Computed values

Compound, Case, Theory, Remark, Result
amorphous In-Zn oxide (In:Zn = 1:2), "Zn atom (bonded to 4 O; 3.94 Å from the defect) at an O vacancy holding one H (charge +1; as H on metal; the missing O was bonded to 2 In and 2 Zn; nearest metals Zn at 1.9 Å, In at 2.0 Å, Zn at 2.3 Å, In at 2.4 Å and Zn at 3.3 Å)", HSE06 on r²SCAN geometries, "such values missed their lab check; a learned potential made the glass; the sign means little, as η is near 1", quadrupole coupling C_Q of ⁶⁷Zn -11.8 MHz
amorphous In-Zn-O with In:Zn = 1:5, "Zn atom (bonded to 5 O at 2.04 to 2.35 Å), defect-free, quenched sample 6", DFT-r2SCAN, such values missed their lab check; a learned potential made the glass, quadrupole coupling C_Q of ⁶⁷Zn 5.5 MHz; field-gradient asymmetry η 0.34
amorphous Ga-Zn-O with Ga:Zn = 1:5, "Zn atom (bonded to 4 O; 1.98 Å from the defect) at an O vacancy holding one H (charge +1; as H on metal; the missing O was bonded to 1 Ga and 3 Zn; nearest metals Zn at 1.9 Å, Ga at 2.0 Å, Zn at 2.0 Å, Zn at 2.4 Å and Zn at 3.1 Å)", HSE06 on r²SCAN geometries, "such values missed their lab check; a learned potential made the glass; the sign means little, as η is near 1", quadrupole coupling C_Q of ⁶⁷Zn -20.4 MHz
amorphous Ga-Zn-O with Ga:Zn = 1:2, "Zn atom (bonded to 4 O at 1.86 to 2.11 Å), defect-free, quenched sample 5", DFT-r2SCAN, such values missed their lab check; a learned potential made the glass, quadrupole coupling C_Q of ⁶⁷Zn 33.6 MHz; field-gradient asymmetry η 0.52